1. Sr3AlN3 (space group P6_3/m): r2SCAN shifted to the HSE06 gap long-wavelength limit of the optical refractive index n_∞ 2.35, electronic part of the relative permittivity (ε_el) 5.51, n(589 nm) 2.64, optical birefringence (λ → ∞) 0.269, 589 nm birefringence 0.424, photon energy at which the direct absorption coefficient reaches 1 μm⁻¹ 1.77 eV